## Se6S2 (space group Fddd, no. 70)
DFT (r2SCAN) results
formation energy per atom: 0.01 eV per atom

## NaLu6Bi2MgTe6 (space group P3m1)
DFT (r2SCAN) results
average volume per atom: 29.5 Å³ per atom

## magnesium niobium cobalt antimonide MgNb2Co3Sb3 (space group Imm2, no. 44)
hybrid DFT (HSE06) results
computed minimum direct band gap: 1.52 eV

## intermetallic Hf6MoZn5 (space group Cmmm, no. 65)
DFT (r2SCAN) results
bulk resistivity at room temperature: 58.6 uOhm cm

## silver bismuth oxide AgBi3O6 (space group P2_1/c, no. 14)
hybrid DFT (HSE06) results
computed minimum direct band gap: 2.30 eV
computed band gap with SOC: 2.17 eV

## BaNb3O6 (space group P-62m)
DFT (r2SCAN) results
calculated density: 5.61 g/cm³
energy above the convex hull of competing phases: 45 meV atom⁻¹
atomization energy per atom: 6.68 eV per atom
N(EF): 0.27 per eV per atom

## RbErO2 (space group R-3m)
r²SCAN0 results
remark: 4f moments left out
net magnetization: 0.00 μ_B/atom

## Ga3AsP3H3 (space group Cmc2_1, no. 36)
HSEsol, of the electrons alone, at long wavelengths results
linear birefringence: 0.006
refr. index: 2.763

## yttrium niobium oxide YNbO3 (space group Pca2_1, no. 29)
DD-r²SCANH with spin-orbit coupling results
computed Eg: 2.45 eV

## tungsten manganese boride WMn3B4 (space group Amm2, no. 38)
DFT (r2SCAN) results
average volume per atom: 9.1 Å³ per atom

## B4O5N3H7 (space group P2_1, no. 4)
DD-RSH-CAM results
computed Eg: 8.88 eV

## GaV2O4F (space group C2/m, no. 12), temperature: 300
Boltzmann equation in PET-OMat, on a structure that the potential relaxed and DFT didn't results
remark: without scattering by spins
MLIP-BTE ⟨κ_lat⟩ at 300 K: 12.88 W/m·K
largest principal value of the lattice thermal conductivity tensor at 300 K (machine learning interatomic potential, phonon BTE): 26.44 W/m·K
κL along the lowest-κ direction at 300 K (MLIP, BTE): 4.43 W/m·K
lattice thermal conductivity anisotropy ratio κ_max/κ_min at 300 K (BTE, machine-learned potential): 5.97
orientation-averaged phonon thermal conductivity at 300 K excluding phonon-isotope scattering (BTE with MLIP force constants): 12.96 W/m·K
lattice thermal conductivity κa at 300 K (Boltzmann transport, ML potential): 7.22 W/m·K

## hafnium zirconium tantalum oxide HfZrTa2O9 (space group Pm, no. 6)
hybrid DFT (HSE06) results
phonon thermal conductivity in the direction of highest conductivity at 300 K from HSE06 Boltzmann transport calculations: 14.30 W/m·K

## lithium gallium tin antimonide LiGa2SnSb (space group R3m, no. 160)
hybrid DFT (HSE06) results
computed minimum direct band gap: 0.13 eV

## NbSI3 (space group C2, no. 5)
r²SCAN+rVV10 results
net magnetization: 0.00 μ_B/atom

## Ca2Rh3In (space group R-3m), spin-orbit: if heavy
r²SCAN with the coupling to phonons results
electronic heat capacity coefficient calculated with r2SCAN, after any correction for spin-orbit interaction: 10.52 mJ/(mol K²)